Calculated properties

| compound | symmetry | case | theory | remark | result |
|---|---|---|---|---|---|
| cubic MgO (magnesium oxide) | No. 225 | Na dopant on a Mg site paired with a B dopant on a Mg site (NaMg–BMg), charge +1, spin 1/2, about C1 symmetry, nucleus: Mg with 6 O at 2.02 to 2.15 Å, 2.02 Å from the atom with the most spin | HSE06 | - | site spin magnetisation (Voronoi-cell integration) -0.005 electrons; integrated s spin density inside the atomic PAW sphere -0.002 electrons; p contribution to the site's PAW-sphere spin magnetisation -0.001 electrons |
| CO adsorbed on the Si-terminated TaSi2(10-12) surface pre-covered by 5.9 O nm⁻² | - | 1.53 nm² cell | rev-vdW-DF2 | the surface itself rearranges | q_ads (Bader) -0.42 e; ΔΦ (after minus before adsorption) 0.11 eV; highest harmonic wavenumber of the adsorbate 1928 cm-1 |
| bare (110)-oriented tungsten surface | - | surface W atom (bonded to 10 W, and to C and Ni of the adsorbate; level with the adsorbate-free surface's top heavy atom; one of 2 alike) beside the adsorbed product of the step Ni(CO)4 → Ni(CO)3* + CO*, coverage 0.88 per nm² | r²SCAN ΔSCF on r²SCAN+rVV10 geometries | its lab check passed, but had no case like this; the product may have lower forms | W 4f7/2 core-level binding energy (CLBE, Fermi-level reference, aligned to one measured peak) 31.15 eV; binding energy offset of the tungsten 4f7/2 photoemission peak from the substrate's own peak -0.24 eV; W 4f7/2 XPS shift due to initial-state effects, measured from the substrate's own peak -0.18 eV; ΔBE_final(W 4f7/2) vs. substrate peak -0.06 eV |
| cubic Al | No. 225 | tungsten replacing aluminum at the 60-degree (1/2)⟨110⟩ dislocation, Burgers vector 1/2⟨110⟩, line along ⟨110⟩, glide plane (111), one defect per 8.5 Å of line | PBEsol | the same calculation in r2SCAN missed its lab check; only the best place tried, as it's hardly bound or is repelled | defect–dislocation binding energy, positive for attraction 0.00 eV |
| aqueous conversion of [Ga(C8H4O4)(H2O)4]⁺ (octahedral, singlet, ligand bound by 2 carboxyl O) to [Ga(C8H5O4)(OH)(H2O)4]⁺ (octahedral, singlet, ligand bound by 1 carboxyl O, protonated at carboxyl O) | - | balanced by liquid water; ligand, in any protonation state: phthalate | ωB97M-V/SMD//B3LYP-D4 with 12 explicit outer waters and a learned potential's vibrations | not checked against measurements; unsure by about 10 kJ/mol | standard ΔG at 25 °C 4.0 kJ mol⁻¹ |
| InGaZnO4 (amorphous, low density, 5.24 g/cm³) | - | In atom (neighbours O at 2.07, 2.08, 2.09, 2.24 and 2.25 Å; nearest metal Zn at 3.13 Å; 4.28 Å from the defect) at an O vacancy holding one H (charge 0; as H on metal; the missing O was bonded to 2 In and 2 Zn; nearest metals In at 2.0 Å, Zn at 2.2 Å, Zn at 2.2 Å, In at 2.2 Å and Ga at 2.7 Å) | r2SCAN | not checked against measurements; a learned potential made the glass; it may ionize in a larger cell; this method's Ga and In couplings were 30 to 70% too small in two measured radicals; the isotropic part lacks core polarization; this form is never the stable one in HSE06 | isotropic part of the ¹¹⁵In hyperfine tensor 182 MHz; smallest-magnitude eigenvalue of the In-115 hyperfine matrix 177 MHz; A_mid(¹¹⁵In) (hyperfine principal value of intermediate magnitude) 178 MHz; ¹¹⁵In A-tensor principal value (largest by absolute value) 192 MHz |
| monoclinic HfO2(001) hydroxylated to 7.6 bridged OH groups/nm² | - | Hf atom (in C3H8HfN; bonded to N, and to 4 O of the surface) of the adsorbed product of the step O-H* + (O)2Hf(NEtMe)2* → (O)3Hf(NEtMe)* + HNEtMe (earlier: Hf(NEtMe)4 binds at O-H and loses NEtMe as HNEtMe, then the grafted group loses NEtMe as HNEtMe to another O-H), coverage 0.95 per nm² | r²SCAN ΔSCF on r²SCAN+rVV10 geometries | its lab check passed, but had no case like this; the product may have lower forms; less sure for a transition metal in a compound | binding energy offset of the hafnium 4f7/2 photoemission peak from the substrate's own peak -0.41 eV; Hf 4f7/2 XPS shift due to initial-state effects, measured from the substrate's own peak -0.62 eV; ΔBE_final(Hf 4f7/2) vs. substrate peak 0.21 eV |
| Q³ α-cristobalite SiO2(101) surface (4.9 SiOH nm⁻²) | - | band of the torsion of OH bonded to Si (one mode per cell) at the reacting site after the step O-HfCl3* + NH3 → O-HfCl2(NH2)* + HCl (earlier: HfCl4 binds at O-H and loses Cl as HCl), 1.6 nm² cell | PBEsol | not checked against measurements; another conformer than in r2SCAN+rVV10; the product may have lower forms | IR intensity per cell from the dynamic dipole normal to the surface 2.0 km/mol |
| rutile TiO2 | - | Mg dopant on a Ti site paired with an Al dopant on a Ti site (MgTi–AlTi), charge 0, spin 1/2, about C1 symmetry, nucleus: Ti with 6 O at 1.79 to 2.23 Å, 2.23 Å from the atom with the most spin | r²SCAN on HSE06 geometries | a lower, rearranged state exists; in a test radical the isotropic part was over 25% off the all-electron value | ⁴⁷Ti isotropic hyperfine coupling constant 1.37 MHz; A_dip(⁴⁷Ti) (A∥ = A_iso + 2A_dip) -0.07 MHz |
| Ir(111), with a quarter layer of O in fcc hollows (2×2) | - | band of the symmetric Ir-O stretch of OH bonded to two Ir (one mode per cell) at the reacting site after the step RuCp2 → C10H9Ru* + H* (RuCp2 dissociates at a C-H bond of a ring), 1.0 nm² cell | PBEsol | the product may have lower forms | mean bond length ⟨r⟩ of the stretching bonds 2.124 Å |
| Ta_Ti-doped TiO2 anatase (I41/amd) at 3.12% Ti-site occupancy (9.1×10^20 cm^-3) | - | periodic array of neutral dopants, at the undoped r2SCAN lattice, no spin-orbit coupling | TASK on r²SCAN geometries | the same calculation in HSE06 missed its lab check | optical effective mass m*_opt from rigidly filling the undoped host's conduction band with as many electrons 0.911 m₀; unscreened plasma frequency ħω_p (rigid-band model of the undoped host, same electron density) 1.18 eV |
| gaseous Ti(CH2tBu)Cl3⁻ | - | doublet, anion of: trichloro(neopentyl)titanium | ωB97X-D3(BJ) | - | Ti–C distance (center to ligand) 2.100 Å; minimum center–ligand bond length r(Ti–Cl) 2.301 Å; longest center-to-ligand Ti–Cl distance 2.310 Å; minimum C-Ti-Cl angle 104 deg; largest angle subtended at Ti by C and Cl 110 deg; smallest chlorine–titanium–chlorine angle 107 deg |
| amorphous In-Zn oxide (In:Zn = 1:3) | - | Zn atom (bonded to 4 O; 3.37 Å from the defect) at an O vacancy (charge +2; the missing O was bonded to 4 Zn; nearest metals Zn at 1.5 Å, Zn at 1.9 Å, Zn at 2.8 Å, Zn at 2.9 Å and Zn at 3.0 Å) | LAK on r²SCAN geometries | such values missed their lab check; a learned potential made the glass; includes a lasting rearrangement of the glass | ⁶⁷Zn quadrupole coupling C_Q (eQV_zz/h) 17.7 MHz |
| gaseous MoCl4(thf)2 | - | name: tetrachlorobis(tetrahydrofuran)molybdenum | ωB97M-V//ωB97X-D3(BJ) | - | Mo 4d character of the added electron's orbital in the geometry-optimised anion 70 %; Cl 3p character of the added electron's orbital in the geometry-optimised anion 26 %; rms radius of the anion orbital holding the extra electron after geometry relaxation 1.7 Å |
| the aqueous cleavage of the Sn-N bond of Sn(OH)3-NHSn(OH)3 (a cluster model of the oxidised surface of a nitride of Sn) by HF with H3O⁺ | - | 3 further explicit waters, etchant at 1 mol/L, its parts already together, a path on which the metal first binds the new group | ωB97M-V/SMD//B3LYP-D4 | this method missed its lab check; includes the metal's uptake of water; the metal may hold too few waters; forms with a further bridge, which can be much lower, were left out | Gibbs free energy of the reactant complex relative to the separated reactants at 25 °C -137.7 kJ mol⁻¹; Gibbs free energy of TS2 (Sn–N bond cleavage with H transfer) relative to the separated reactants at 25 °C -87.3 kJ mol⁻¹; Gibbs free energy of the product complex relative to the separated reactants at 25 °C -199.0 kJ mol⁻¹ |
| 3C-SiC | F-43m | Pt on Si's site, 3C polytype, charge +1, spin 1/2, about C1 symmetry, nucleus: Pt with 4 C at 2.01 to 2.03 Å, part of the defect and with the most spin | PBEsol on HSE06 geometries | transition-metal guests' couplings missed their lab check; the orbital term is left out, and may be large | anisotropic ¹⁹⁵Pt hyperfine coupling constant b (A∥ = a + 2b) 230 MHz |
| RuAl(110) with 4.0 Cl per nm² on its terrace | - | etch step *RuCl + *Cl → RuCl2(g) (the Ru is an adatom, and takes Cl from the terrace), 1.00 nm² cell | rev-vdW-DF2//r²SCAN+rVV10 | not checked against measurements; its electronic state is in doubt; r2SCAN+rVV10's magnetism here may be an artefact; the product is barely a minimum | reaction energy to the adsorbed products, before desorption 0.73 eV |
| short-circuited Re(0001)/Pca2_1-ZrO2(111)/Re(0001) heterostructure | - | 6 cation planes thick, hcp Re strained to fit the film, abrupt single-domain model, polarization counted from cubic fluorite | TASK on r²SCAN+rVV10 geometries | the same calculation in r2SCAN+rVV10 missed its lab check; includes any change in the interface's bonding | n-type SBH difference between polarization states (away from minus toward the electrode) 0.26 eV |
| diamond-cubic Ge | No. 227 | monovacancy paired with a substitutional N atom (VGe–NGe), at the measured lattice, charge 0, spin 1/2, about Cs symmetry, nucleus: Ge with 4 Ge at 2.44 to 2.48 Å, 5.86 Å from the atom with the most spin, mean of 2 alike | PBEsol on HSE06 geometries | probably depends on the cell's size; sensitive to the k-mesh | site spin magnetisation (Voronoi-cell integration) 0.033 electrons |
| antiparallel bilayer of GaSe-type AlS on HfS2 midway between AbC AccA and AbC BaaB stacking | - | sites lettered from the bottom, anions in capitals, strained to a common lattice | optB86b-vdW | not checked against measurements | energy relative to AbC AccA stacking 17.84 meV per unit cell; interlayer spacing d (between the facing atomic planes) 3.184 Å; electrostatic potential offset between vacuum plateaus (top minus bottom) 54.3 mV |
| the reactant complex of the gas-phase reaction CoCp2 + Si(OH)3(Si(OH)3) → Co(Si(OH)3)Cp + Si(OH)3(cyclo[CHCHCHCHCH]) | - | doublet; second reactant: a molecular model of an oxygen vacancy, which is an Si-Si bond; surface modeled: silica | PW6B95-D3(BJ)//ωB97X-D3(BJ) | not checked against measurements | H(298 K) − ΣH(free reactants, 298 K) -29.0 kJ mol⁻¹ |
| the reaction Al(CH2CHCH2)Cl* → AlCl* + CH2CHCH2* on Al-terminated Ni2Al3(10-11) | - | - | optB88-vdW//rev-vdW-DF2 | the same calculation in rev-vdW-DF2 missed its lab check | activation barrier relative to the adsorbed reactant 0.72 eV |
| initially bare Ru(10-10), after adsorbing 17.4 N per nm² | - | reaction NH3(g) → N(surface) + 3/2 H2(g), 0.92 nm² cell | rev-vdW-DF2//r²SCAN+rVV10 | r2SCAN+rVV10 missed its lab check; a rebuilt layer, which a real surface needn't reach; r2SCAN+rVV10's magnetism here may be an artefact | mean reaction energy between zero coverage and this coverage 0.71 eV |
| diamond cubic Si | No. 227 | substitutional Be atom (BeSi), charge -1, spin 1/2, about Cs symmetry, nucleus: Si with 4 Si at 2.36 to 2.37 Å, 2.36 Å from the atom with the most spin, mean of 2 alike | r²SCAN on HSE06 geometries | probably depends on the cell's size | site spin magnetisation (Voronoi-cell integration) 0.017 electrons |